DFT results

r2SCAN run on Y₂AgO₄ (space group I4/mmm) finished: plasma frequency ω_p = 3.66 eV, root-mean-square Fermi velocity = 9.75 ×10⁵ m/s, ρλ = 35.6 ×10⁻¹⁶ Ω m², minimum plasma energy ħω_p = 0.01 eV, plasma frequency along the direction where it is highest = 4.49 eV, ρλ product along the best axis = 23.7 ×10⁻¹⁶ Ω m²
r2SCAN run on PtCuZn₂ (space group I4/mmm) finished: plasma frequency ω_p = 7.51 eV, root-mean-square Fermi velocity = 10.0 ×10⁵ m/s, ρλ = 9.34 ×10⁻¹⁶ Ω m², minimum plasma energy ħω_p = 6.66 eV, plasma frequency along the direction where it is highest = 8.99 eV, ρλ product along the best axis = 7.08 ×10⁻¹⁶ Ω m²
r2SCAN+rVV10 run on PtTi₂Se₆ (space group C2/m) finished: plasma frequency ω_p = 0.46 eV, root-mean-square Fermi velocity = 1.95 ×10⁵ m/s, ρλ = 495 ×10⁻¹⁶ Ω m², minimum plasma energy ħω_p = 0.20 eV, plasma frequency along the direction where it is highest = 0.58 eV, ρλ product along the best axis = 314 ×10⁻¹⁶ Ω m²
r2SCAN run on VFeIr₆ (space group P4/mmm) finished: plasma frequency ω_p = 4.12 eV, root-mean-square Fermi velocity = 3.19 ×10⁵ m/s, ρλ = 10.9 ×10⁻¹⁶ Ω m², minimum plasma energy ħω_p = 3.99 eV, plasma frequency along the direction where it is highest = 4.18 eV, ρλ product along the best axis = 10.5 ×10⁻¹⁶ Ω m²